DFT results

- the gas-phase dissociative ionization e⁻ + Cu(PMe3) → Cu + PMe3⁺ + 2 e⁻: PBE0-D3(BJ)//ωB97X-D3(BJ) (remark: not checked against measurements) thermodynamic threshold energy at 0 K 8.45 eV
- InGaZnO4 (amorphous), O atom (bonded to 1 In and 2 Ga; 3.93 Å from the defect) at an O vacancy holding two H (charge +2; as one H on metal and a hydroxyl; the missing O was bonded to 2 In and 1 Zn; nearest metals In at 2.0 Å, In at 2.3 Å, Zn at 2.7 Å, Ga at 3.4 Å and Ga at 3.6 Å): r2SCAN (remark: not checked against measurements; a learned potential made the glass; the structure isn't a minimum in HSE06; without the cell's charged background, about 0.2 eV higher per unit of positive charge; with the core hole its sign may differ) initial-state ΔBE(O 1s) vs. the O mean in the defect-free film 0.15 eV, O 1s binding energy shift in the initial-state approximation, relative to the same atom without the defect -0.07 eV
- electron-impact ion-pair formation from gas-phase NbOCl3 giving NbOCl2⁺ and Cl⁻: B2GP-PLYP-D3(BJ)//ωB97X-D3(BJ) (remark: not checked against measurements) thermodynamic threshold energy at 0 K 9.58 eV
- otherwise clean Si(001)-2×1, strained by +1.5% in its plane, reaction SiH2* → SiH* + H* (decomposition of an adsorbed fragment; the group's H moves to a surface Si atom that is bonded to its site) bridging neighbouring atoms of two dimers in one row (Si and Si), 2.44 nm² cell: transition-state theory on r2SCAN+rVV10 (remark: this method missed its lab check on barriers; a bare dimer is flat rather than buckled in some state; a state with two lone dangling bonds may have a lower, spin-polarized form; on this stretched face a flat dimer may be lower) lg(k/s⁻¹) at 400 °C 6.5, lg(k/s⁻¹) at 600 °C 8.1, lg(k/s⁻¹) at 800 °C 9.1, lg(k/s⁻¹) at 1000 °C 9.7
- perovskite SrTiO3, (001) film at -1% biaxial strain, space group I4cm: LDA (remark: not checked against measurements) calculated electronic band gap 2.06 eV
- bare W(110), reaction Hf(OtBu)4 → Hf(OtBu)3* + OtBu* (Hf(OtBu)4 = tetrakis(tert-butoxo)hafnium) at a full inhibitor layer of acetylacetone (enol) (bound by Hacac → C5H7O2* + ½ H2; 2.7 per nm²), 1.48 nm² cell, gas at 10 Pa: transition-state theory on rev-vdW-DF2//r2SCAN+rVV10 (remark: not checked against measurements; from a constrained structure, not a true saddle; the inhibitors move aside, over an unknown barrier; with estimated vibrations) decadic logarithm of the rate coefficient in s⁻¹ for reaction out of the adsorbed state at 250 °C -36.5
- anatase TiO2 (space group I4_1/amd), Br_O: HSE06 Br–O nearest-neighbour bond length for charge +7 1.71 Å, off-center distance of the Br dopant, charge state +7 2.27 Å, Br–O nearest-neighbour bond length for charge +5 1.75 Å, off-center distance of the Br dopant, charge state +5 1.84 Å, Br–O nearest-neighbour bond length for charge +3 1.98 Å, off-center distance of the Br dopant, charge state +3 1.60 Å
- an isolated pair of neutral H and Ir atoms, lowest electronic state found, head-on collision, by centre-of-mass energy: scalar-relativistic r2SCAN (remark: not checked against measurements) distance of closest approach r0 at E = 300 eV 0.3732 Å, distance of closest approach r0 at E = 1000 eV 0.2244 Å, distance of closest approach r0 at E = 3000 eV 0.1307 Å
- O vacancy near the interface, SiO2 on Si3N4, z = 0.2 Å into a-Si3N4 (z = 0 at interface 1), bonding neighbors: 2 Si: TASK (remark: one site in one model; the carrier is trapped on other atoms nearby; the defect moves or rebonds away from this site; the same calculation in HSE06 missed its lab check) effective correlation energy U_eff at charge state 0 4.21 eV
- gas-phase dissociative ionization e⁻ + Ni(EtCp)F → Ni(EtCp) + F⁺ + 2 e⁻: PBE0-D3(BJ)//ωB97X-D3(BJ) (remark: not checked against measurements) thermodynamic threshold energy at 0 K 22.66 eV
- SrCd (space group Pm-3m), r2SCAN structure: r2SCAN + SOC average Fermi velocity 7.50 ×10⁵ m/s
- hafnon (HfSiO4), Ge_Hf, lowest-energy configuration for each charge state: HSE06 (remark: not checked against measurements) ε(0/-2) − E_VBM at ΔV/V = -1.5% (hydrostatic) 4.150 eV, ε(0/-2) − E_VBM at ΔV/V = +1.5% (hydrostatic) 3.710 eV, (0/-2) charge transition level above the VBM at -2% biaxial strain in the (001) plane 4.467 eV, (0/-2) charge transition level above the VBM at +2% biaxial strain in the (001) plane 3.437 eV, defect level E(0/-2) − Ev in the most stable orientation, uniaxially stressed along [100] to -1% strain 4.061 eV, defect level E(0/-2) − Ev in the most stable orientation, uniaxially stressed along [100] to +1% strain 3.814 eV